crystal; symmetry; case; theory; remark; result
wurtzite AlN; -; Hf–vacancy defect pair (Hf_Al–Vac_N), minimum-energy configuration at every charge state; HSE06 hybrid DFT; not checked against measurements; "trace of the relaxation volume tensor for q = -1, EF at the VBM 7.1 Å^3; relaxation volume of the defect with charge -1, electron chemical potential at the CBM 0.1 Å^3; dΔE_f/dε for (001) in-plane biaxial strain (positive in tension), q = -1, εF = 0 at the VBM -229 meV/%; strain sensitivity of the defect formation energy under [100] uniaxial tensile stress, signed minimum over orientations (q = -1, Fermi level at VBM) -116 meV/%; strain coefficient of the formation energy (tension positive) for uniaxial loading along [100] with free lateral relaxation, most positive over orientations, charge -1, Fermi level at EV -64 meV/%"
baddeleyite-type HfO2; -; Si–W defect pair (Si_Hf–W_Hf), net spin moment: 0 μB for charge +2, 1 μB for charge +1; HSE06 hybrid DFT; such energies were too low in their lab check; "vertical optical emission energy, conduction band to defect, charge +2 before capture 1.62 eV; Franck-Condon photoionization energy for electron release from charge +1 3.45 eV"
NiCl2 + B → NiCl + BCl reaction with all species adsorbed on Ni(111); -; -; RPBE//rev-vdW-DF2; "the saddle is only one stage's, and another may be higher; a lower path, on which other bonds change too, may exist; DFT didn't follow the whole path"; energy barrier measured from the isolated adsorbed reactants 0.41 eV
SiH(CH3)3* dissociation into SiH(CH3)2* and CH3* on Mo(110) with 2.9 preadsorbed (CH3)3CN per nm²; -; 1.75 nm² of surface per periodic cell; RPBE//rev-vdW-DF2; "only an estimate, as no saddle converged; the reactant is unbound in this method, so this means little"; activation barrier relative to the adsorbed reactant 2.35 eV
cubic CdMg3Te4; #215; interstitial Al atom (Al_i), ordered structure, atoms exchanged with the bulk elements; HSE06 hybrid DFT; "a lower state may be missing; not checked against measurements"; "ΔHf (EF = E_VBM + Eg/2) 1.91 eV; stable charge state q at midgap EF 1 e; energy of formation for net charge +3 with the electron chemical potential at the VBM -1.71 eV; energy of formation for net charge +1 with the electron chemical potential at the VBM 0.54 eV; energy of formation for net charge -1 with the electron chemical potential at the VBM 5.52 eV"
gaseous Sn3(Me)6S3; -; from the crystalline phase in P21/c with Z_prim = 8; rev-vdW-DF2; -; lowest harmonic vibrational wavenumber 43 cm^-1
dissociation of adsorbed Zn(C2H5)(acac) into adsorbed Zn(C2H5) and adsorbed acetylacetonate on the (111) surface of Pt; -; acac: acetylacetonate; RPBE//rev-vdW-DF2; "a bond is so stretched that an adsorbate may be little more than its pieces; a pose with a barely broken bond is lower"; activation barrier relative to the adsorbed reactant 0.14 eV
gaseous CdCl2; -; name: cadmium dichloride; G0W0@ωB97X-D3(BJ)//ωB97X-D3(BJ); -; ionization energy of occupied level 1, counted from the highest, degenerate levels grouped 11.5 eV
the reaction BH3* → BH2* + H* on Ir(111) precovered with 1.9 acac per nm²; -; 1.61 nm² cell, acac: acetylacetonate; optB88-vdW//rev-vdW-DF2; "the same calculation in rev-vdW-DF2 missed its lab check on clean surfaces' barriers; the saddle is mainly another motion than the bond's breaking; further bonds break past the saddle"; "activation barrier relative to the adsorbed reactant 0.02 eV; activation energy of the reverse reaction from the separately adsorbed products 0.01 eV"
rearranged amorphous Al2O3 with F; -; one impact of a neutral 25 eV H atom, normal incidence, aim point 0.1 Å from the highest-lying Al, line–atom distances 0.84 Å (F, 1.3 Å above top) and 0.10 Å (Al, at top), 0 K slab; r²SCAN molecular dynamics; "one trajectory, not a mean; a learned potential made the glass"; "maximum depth d_max of H below the topmost host atom (negative above it) -0.67 Å; projectile–Al d_min over the whole run 0.74 Å; projectile–F d_min over the whole run 0.89 Å; projectile–O d_min over the whole run 1.73 Å; maximum Al recoil energy in the slab 2.54 eV; maximum O recoil energy in the slab 0.37 eV"
oxidative attack of H2O2 together with HF on the Si–Si bond of the silicon model cluster SiH(OH)2-SiH3 in water; -; microsolvated by 3 additional waters, 1 M etchant with its components preassociated, oxidation via a stepwise route; DLPNO-CCSD(T)/CBS//B3LYP-D4 plus ωB97M-V/SMD solvation; this method missed its lab check; "ΔG of the reactant complex vs. separated reactants (25 °C) 17.5 kJ mol⁻¹; ΔG of the adduct intermediate with respect to the separate reactants at 25 °C 72.1 kJ mol⁻¹; relative Gibbs energy of TS2 at 25 °C (forming Si–O, breaking Si–Si and O–O, 2 H transfers, separated reactants = 0) 88.8 kJ mol⁻¹; Gibbs free energy of the product complex relative to the separated reactants at 25 °C -545.3 kJ mol⁻¹"
HI adsorbed on the Si-terminated Mo3Si(110) surface pre-covered by 5.9 I nm⁻²; -; 1.35 nm² of surface per periodic cell; optB88-vdW//rev-vdW-DF2; the same calculation in rev-vdW-DF2 missed its lab check on clean surfaces; E_ads (negative if bound) -0.27 eV
wurtzite GaN; P63mc; Mn on Ga's site next to Zn on Ga's site, charge -1, spin 2, about Cs symmetry, nucleus: Mn with 4 N at 1.89 to 2.01 Å, part of the defect and with the most spin; r²SCAN on HSE06 geometries; -; Voronoi spin population of the atom 3.726 electrons
Si(100)-(2×1) surface made up of H–Si–Si–NH2 dimers with all NH2 groups on one side of the row; -; "band of the Mo-Cl stretch of Cl bonded to Mo (mixed with the wag of NH2 bonded to Si; motion of the slab's own bonds; 2 modes per cell) at the reacting site after the step N-H* + MoO2Cl2 → N-MoO2Cl* + HCl, cell covering 1.2 square nanometres"; r²SCAN+rVV10; the product may have lower forms; "⟨d⟩ of the stretching bonds 2.282 Å; bond-projected interatomic force constant in Cartesian coordinates 14.8 eV/Å²; participation of the named motion in the band 36 %"
first intermediate in the aqueous cleavage of the Ge-N bond of GeF3-NHGe(OH)3 (a cluster model of the oxidised surface of a nitride of Ge) by F⁻; -; "3 further explicit waters, etchant at 1 mol/L, associative path; at this point: adduct"; B3LYP-D4/C-PCM; -; length of the Ge–N bond to the leaving group 1.809 Å
monoclinic ZrO2; -; Al–La defect pair (Al_Zr–La_Zr), charge -1, spin 1/2, about C1 symmetry, nucleus: O with 3 Zr at 2.05 to 2.14 Å, 4.8 Å from the atom with the most spin; r²SCAN on HSE06 geometries; "this charge is never the stable one; in a test radical the isotropic part was over 25% off the all-electron value"; "isotropic hyperfine interaction with the oxygen-17 nucleus -5.49 MHz; anisotropic ¹⁷O hyperfine coupling constant b (A∥ = a + 2b) -3.63 MHz"
amorphous oxide with a metal composition of In:Ga:Zn = 1:4:1; -; O atom (bonded to 2 In and 2 Ga at 1.87 to 2.21 Å), quenched, defect-free, sample ID 7; HSE06 on r²SCAN geometries; "such values missed their lab check; a learned potential made the glass"; electric quadrupole coupling constant C_Q of the O-17 nucleus -2.91 MHz
alpha-quartz GeO2; #152; interstitial H atom (H_i), net spin moment: 0 μB for charge +1, 1 μB for charge 0; r²SCAN + one-dimensional multiphonon theory with HSE06 coupling; "one charge is never the lowest (negative U); from an extrapolated curve; other routes probably dominate; such values missed their lab check badly, and real capture can be far faster"; electron capture cross section by direct multiphonon emission at 300 K for the defect in charge state +1 8.3e-20 cm²
cubic Al3GaP4; #215; interstitial W atom (W_i), ordered phase of the alloy; HSE06 hybrid DFT; "a lower state may be missing; a further charge may be stable; a charge may not be stable; this method missed its lab check"; q_max (stable charge states) 3 e
BAs (F-43m) with Se on 3.12% of the As sites (1.1×10²¹ cm⁻³); -; periodic array of neutral dopants, at the undoped r2SCAN lattice, no spin-orbit coupling; TASK on r²SCAN geometries; not checked against measurements; "EF relative to the CB edge (undoped host, rigid bands, equal number of added electrons) 0.313 eV; density of states at the Fermi energy for a rigid-band model of the pristine host with equal electron density 6.2e+21 per eV per cm³"
GaP (F-43m) at a substitutional S doping level of 7.7×10²⁰ cm⁻³ (P-site dopant fraction x = 3.12%); -; neutral dopants on a regular lattice, r2SCAN cell of the dopant-free crystal, SOC off; LAK on r²SCAN geometries; not checked against measurements; "VBM shift upon doping, with host-core alignment -0.070 eV; spectral weight PKm(k) of the valence band edge state 98 %; S contribution to the valence band maximum 1.3 %; energy shift of the bottom of the conduction band on doping, with the cores of the host atoms lined up -0.061 eV; remaining spectral weight at the bottom of the conduction band 87 %; fraction of the conduction band edge state on sulfur 4.0 %"
clean Si(001)-(2×1) surface; -; "reaction SiH2Cl2(g) → SiHCl2* + H* (dissociative adsorption; SiHCl2 goes to the Sb atom and H to the Si atom) at the two atoms of one dimer (bare Si and bare Sb), cell cross-section 2.36 nm² parallel to the surface"; HSE06-D3(BJ)//r²SCAN+rVV10; "r2SCAN+rVV10 missed its lab check on barriers; a bare dimer is flat rather than buckled in some state; a lower path may exist; the saddle covers only part of the step"; "activation barrier relative to the adsorbed state 0.36 eV; saddle-point energy relative to the separated reactants -0.30 eV"
amorphous In-Ga-Zn oxide (In:Ga:Zn = 2:3:1); -; O atom (bonded to 2 In and 2 Ga at 1.96 to 2.35 Å), defect-free, quenched sample 3; HSE06 on r²SCAN geometries; "such values missed their lab check; a learned potential made the glass"; electric quadrupole coupling constant C_Q of the O-17 nucleus -3.92 MHz
aqueous [Sn(C3H4N2)2(H2O)3]²⁺; -; "roughly square pyramidal, singlet, ligand bound by 2 ring N, protonated at ring N ×2; ligand, in any protonation state: pyrazole"; ωB97M-V/SMD//B3LYP-D4 with no outer waters; -; "E(HOMO) -9.853 eV; E_LUMO (possibly a diffuse state) 0.333 eV; ΔE_solv (continuum model) -749.7 kJ mol⁻¹; electric dipole moment with respect to the center of mass 8.41 D"